tetragonal InGa₂Al₃P₆ [P4̄m2], pressurized to 0.5 GPa by DFT-r2SCAN -> volume change -0.579 %